transition-state theory on optB88-vdW//r2SCAN+rVV10 (no better than guessing on published processes) predicts that the initial uptake of MoCl5 after the inhibitor bis(dimethylamino)dimethylsilane (100 Pa; a full layer wherever it stays) on surface pair a-Si3N4 (NH2 at 4.3 nm⁻², NH at 4.3 nm⁻²) versus a-SiO2 (OH at 4.1 nm⁻²) (precursor gas at 10 Pa) (remark: r2SCAN+rVV10 missed its lab check on sticking probabilities; first steps on ideal surfaces, not a film's selectivity; one patch of a glass that a learned potential made; the slab has a lower form; this approach missed its lab check on selectivity) has an orders of magnitude by which the uptake rate on Si3N4 exceeds that on SiO2 at 250 °C of 6.6.